With AM05, we obtain for ordered Mg0.5Zn0.25Cd0.25Te [Pm] ((001) biaxial strain, ε = +2.4%) an elastic strain energy of 6.715 meV/atom and an average in-plane normal stress (+ tensile, − compressive) of 1.350 GPa.
With r2SCAN, we obtain for pyrite-type platinum dibismuthide [Pa-3] a D_calc of 13.13 g/cm³, a ⟨dNN⟩ of 2.799 Å, a cell length a of 6.769 Å and a mean first-shell distance at the Bi site of 2.799 Å. Experimentally, it has a density of 13.526 g/cm³ (pyrite, 298 K) and a = 6.683 Å (α, cubic, powder, X-ray diffraction).
With r2SCAN, we obtain for Heusler TiRu2Sn [Fm-3m] a bulk modulus of 227 GPa.
With MACE-MPA-0 (machine-learned potential), we obtain for SrGaN [P4/nmm] (-2% uniaxial strain along [100]) an elastic strain energy of 1.832 meV/atom and a stress along the uniaxial loading direction (positive for tension) of -1.527 GPa.
With PBEsol, we obtain for Cu3Au-type VPt3 (ε = +3% along [001], all other strain components zero) a DOS within ~0.2 eV of EF of 1.121 states/eV per atom, an average Fermi velocity of 2.396 10⁵ m/s, a spin polarisation of the electronic states near the Fermi level of 74.56 %, a maximum atom-resolved spin moment of 1.455 μB, an elastic strain energy of 15.38 meV/atom and a stress along the uniaxial loading direction (positive for tension) of 10.92 GPa. Measurements on unstrained VPt3 (phase not stated) find an ordered moment of 1 μB (for V, 1.7 K, atomically ordered).
With HSE06+BSE, we obtain for K2TlCl3 [Immm] ((100) biaxial strain, ε = +0.5%) (remark: doubtful: the k-points may have missed a band edge, or a crossing of bands) a binding energy of the lowest Q = 0 exciton of 1.220 eV, an excitation energy of the lowest-lying bright excitonic state of 3.714 eV and a n(589 nm) with excitonic effects of 1.993.
With r2SCAN, we obtain for V5RuGa2 [P-4m2] (remark: doubtful) an electrical resistivity at 300 K of 151 μΩ-cm.
With LDA, we obtain for InAg2Sb [Pmmm] (remark: doubtful: it relaxed to a cell whose proportions differ from the given one's by over 8%; without LO-TO splitting) a highest optical phonon frequency at Γ of 153 cm^-1.
Calculations on lutetium tantalate (LuTaO4) [Cmcm] with SevenNet-0 (machine-learned potential) yield a lowest optical phonon frequency at Γ (imaginary shown as negative) of 82.93 cm^-1.
Calculations on Ba2Y2O5 [C2/m] with PBEsol yield a polycrystalline transverse sound velocity of 2.749 km s⁻¹ and a Debye characteristic temperature from elastic data of 356.9 K.
Calculations on Al4Se3STe2 [C2] with HISS (remark: without LO-TO splitting) yield a highest optical phonon frequency at Γ of 438 cm^-1.
Calculations on Ti2Ni [I4/mcm] (lattice fixed to that of Hf2Ni) with HSE06 yield a DOS within ~0.2 eV of EF of 0.559 states/eV per atom.